Computed values

[r²SCAN] wurtzite AlN [P63mc], P on Al's site, charge +2: distance from P to N (the 4 nearest N) = 1.69 Å, stretching force constant between P and N (the 4 nearest N) = 13.7 eV/Å²
[r²SCAN] BN (boron nitride) [F-43m], P_B defect, +1 charge state with 1 unpaired e⁻: distance from P to N (the 3 nearest N) = 1.65 Å, stretching force constant between P and N (the 3 nearest N) = 22.3 eV/Å², distance from P to N (the 4th nearest N) = 1.75 Å, stretching force constant between P and N (the 4th nearest N) = 8.9 eV/Å²
[GGA-PBEsol] wurtzite InN [P63mc], P on In's site, charge +2: distance from P to N (the nearest N) = 1.72 Å, distance from P to N (the 2nd to 4th nearest N) = 1.72 Å